Calculated properties

According to DFT (LDA), a neutral Y vacancy in YRuZn4 (F-43m) (24-atom cell, from the pure elements) (remark: doubtful: it includes the strain energy of another functional's geometry) has a formation energy E$_{f}$ of 4.85 eV.
At the hybrid DFT (HSE06) level, a (11$\bar{2}$0)-oriented surface of KMnVF$_{6}$ (P312, trigonal) (10.9 Å film) shows a maximum spin magnetic moment on a single atom of 4.433 μB.